First-principles data

PBEsol run on rhombohedral ordered Rb2Se0.5Te0.5 in No. 166 finished: me* = 0.30 m₀
HSE06 run on monoclinic SrTa2S4O2 in No. 5 (remark: doubtful) finished: me* = 1.23 m₀
PET-OMAD-S+D3(BJ) (machine-learned potential) run on monoclinic BiSbSeTe2 in No. 10, +1.5% uniaxial deformation along [010], cell otherwise fixed finished: elastic strain energy = 1.482 meV/atom, σ_uniaxial (tensile > 0) = 1.067 GPa
HISS run on hexagonal V4ZnCuC2 in No. 187 finished: calculated energy gap = 0.00 eV
rev-vdW-DF2 run on orthorhombic cadmium diarsenide in No. 33 finished: calculated direct band gap = 0.720 eV
vdW-DF-cx run on tetragonal Fe5Al4Si in No. 123 (remark: doubtful: it includes the strain energy of another functional's geometry) finished: ΔEf = -0.38 eV/atom
PBEsol run on defect chalcopyrite magnesium gallium selenide (remark: without LO-TO splitting) finished: top zone-centre optical mode = 282 cm⁻¹
PET-OMat-S (machine-learned potential) run on triclinic CaMg3As2N6 in No. 1 finished: ΔEf = -0.55 eV/atom